First-principles data

According to ωB97M-V/SMD//B3LYP-D4 with no outer waters, the aqueous species Cu(C₆H₄NO₂)(H₂O)₄⁺ (octahedral, doublet, ligand bound by 1 carboxyl O and 1 ring N; ligand, in any protonation state: picolinate) has a Wiberg index of the copper–carboxyl oxygen bond of 0.23, a ligand ring N–Cu Wiberg bond order of 0.24, a min. Cu–O(aqua) Wiberg bond order (WBO) of 0.06 and a WBI_max(Cu–OH₂) of 0.16.